Calculated properties

compound  symmetry  system  method  remark  result
CaTl2O2  R-3m  -  OFR2  doubtful: it includes the strain energy of another functional's geometry  formation energy -1.62 eV/atom
ZrTiC  Pmmn  -  DFT-PBEsol  -  resistivity at 300 K 43.6 μΩ cm
Nb2PtPd3  Pmm2  -  PET-OMAD-S (machine-learned potential)  -  shear modulus (Hill average) 86.74 GPa; Young's modulus (Hill average) 229.0 GPa; Poisson's ratio (Hill average) 0.320; longitudinal speed of sound in a polycrystal 5.092 km/s; transverse speed of sound in a polycrystal 2.619 km/s; elastic Debye temperature 351.6 K
Li2RhO2F  P-3m1  -  r2SCAN+D3(BJ)  -  volume 8.9 Å³/atom
SrKTlO2  C2/m  -  vdW-DF-C09  -  hole mass (harmonic mean over directions) 1.595 m_e; energy of mixing from SrTl2O2 and SrK2O2 in the R-3m structure -134.0 meV/atom
Y2Au2Ga  Cmmm  -  DFT-HSE06  without LO-TO splitting  highest zone-center phonon 172 cm-1
In2BiSbS2  Cm  -  rVV10  -  volume 30.5 Å³/atom
trigermanium tetranitride  P31c  +2.4% biaxial strain in the (11-20) plane  DFT-PBEsol  -  energy relative to the unstrained cell 14.49 meV/atom; mean in-plane stress, positive in tension 7.642 GPa